Simulation summary

In3Zn3Sc2 [Pm, no. 6] | r2SCAN | occupation n_5p per In atom 2.7 | In 5p-band center vs. E_F (occupied states) -3.28 eV
AlAuTm [Pnma, no. 62] | r2SCAN | occupation n_5d per Tm atom 2.1 | Tm 5d-band center vs. E_F (occupied states) -2.65 eV | occupation n_5d per Au atom 9.5 | Au 5d-band center vs. E_F (occupied states) -5.60 eV | occupation n_3p per Al atom 2.5 | Al 3p-band center vs. E_F (occupied states) -2.90 eV
Ni(H2PO4)2·2H2O [P21/c] | r2SCAN+U+rVV10 | occupation n_2p per O atom 5.0 | occupied O 2p band center relative to the valence band maximum -3.50 eV
Ag5Ca6Sb [Immm, no. 71] | r2SCAN | occupation n_4d per Ag atom 9.9 | Ag 4d-band center vs. E_F (occupied states) -4.98 eV | occupation n_5s per Sb atom 1.8 | Sb 5s-band center vs. E_F (occupied states) -9.54 eV | occupation n_5p per Sb atom 4.9 | Sb 5p-band center vs. E_F (occupied states) -2.49 eV
In3CuZr5 [P-62m, no. 189] | r2SCAN | occupation n_4d per Zr atom 3.0 | Zr 4d-band center vs. E_F (occupied states) -1.37 eV | occupation n_3d per Cu atom 9.6 | Cu 3d-band center vs. E_F (occupied states) -3.23 eV | occupation n_5s per In atom 1.2 | In 5s-band center vs. E_F (occupied states) -5.70 eV
Ga2NiSc5 [Pbam, no. 55] | r2SCAN | occupation n_3d per Sc atom 1.8 | Sc 3d-band center vs. E_F (occupied states) -1.55 eV | occupation n_3d per Ni atom 8.9 | Ni 3d-band center vs. E_F (occupied states) -2.33 eV | occupation n_4s per Ga atom 1.3 | Ga 4s-band center vs. E_F (occupied states) -6.40 eV
tetragonal perovskite potassium manganese fluoride [I4/mcm, no. 140] | r2SCAN+U | occupation n_3p per K atom 6.0 | occupied K 3p band center relative to the valence band maximum -12.45 eV | occupation n_3d per Mn atom 5.2 | occupied Mn 3d band center relative to the valence band maximum -1.57 eV | occupation n_2p per F atom 5.8 | occupied F 2p band center relative to the valence band maximum -4.17 eV
Ba2MnAu3Sb4 [P-4m2] | r2SCAN+rVV10 | occupation n_5p per Ba atom 6.0 | Ba 5p-band center vs. E_F (occupied states) -14.15 eV | occupation n_3d per Mn atom 5.5 | Mn 3d-band center vs. E_F (occupied states) -3.72 eV | occupation n_5d per Au atom 9.7 | Au 5d-band center vs. E_F (occupied states) -5.12 eV
La3Ir3Ga8 [Immm] | r2SCAN | occupation n_5d per La atom 2.2 | La 5d-band center vs. E_F (occupied states) -2.77 eV | occupation n_4f per La atom 0.2 | La 4f-band center vs. E_F (occupied states) -1.82 eV | occupation n_5d per Ir atom 8.0 | Ir 5d-band center vs. E_F (occupied states) -2.73 eV
RbSbP2S6 [P21, no. 4] | r2SCAN+rVV10 | occupation n_4p per Rb atom 6.0 | occupied Rb 4p band center relative to the valence band maximum -9.66 eV | occupation n_5s per Sb atom 1.9 | occupied Sb 5s band center relative to the valence band maximum -7.71 eV | occupation n_5p per Sb atom 2.3 | occupation n_3p per P atom 2.9
RbN2H6Br [C2/c, no. 15] | r2SCAN+rVV10 | occupation n_4p per Br atom 5.7 | occupied Br 4p band center relative to the valence band maximum -0.44 eV
InZnCa2 [Fm-3m, no. 225] | r2SCAN | occupation n_3d per Zn atom 10 | Zn 3d-band center vs. E_F (occupied states) -7.15 eV | occupation n_5s per In atom 1.6 | In 5s-band center vs. E_F (occupied states) -5.27 eV | occupation n_5p per In atom 3.6 | In 5p-band center vs. E_F (occupied states) -1.22 eV
Sn2Sc2Ca2O [I4/mmm, no. 139] | r2SCAN | occupation n_2p per O atom 5.1 | O 2p-band center vs. E_F (occupied states) -5.79 eV
Pd5RhTi6 [Immm, no. 71] | r2SCAN | occupation n_3d per Ti atom 2.8 | Ti 3d-band center vs. E_F (occupied states) -1.88 eV | occupation n_4d per Rh atom 8.3 | Rh 4d-band center vs. E_F (occupied states) -3.07 eV | occupation n_4d per Pd atom 9.2 | Pd 4d-band center vs. E_F (occupied states) -3.89 eV
Cu2PtPdSc4 [R-3m, no. 166] | r2SCAN | occupation n_3d per Sc atom 1.9 | Sc 3d-band center vs. E_F (occupied states) -2.32 eV | occupation n_4d per Pd atom 9.3 | Pd 4d-band center vs. E_F (occupied states) -3.75 eV | occupation n_5d per Pt atom 9.0 | Pt 5d-band center vs. E_F (occupied states) -4.00 eV
TiTa6W5 [Immm] | r2SCAN | occupation n_3d per Ti atom 2.8 | Ti 3d-band center vs. E_F (occupied states) -1.43 eV | occupation n_5d per Ta atom 4.0 | Ta 5d-band center vs. E_F (occupied states) -2.08 eV | occupation n_5d per W atom 5.0 | W 5d-band center vs. E_F (occupied states) -2.03 eV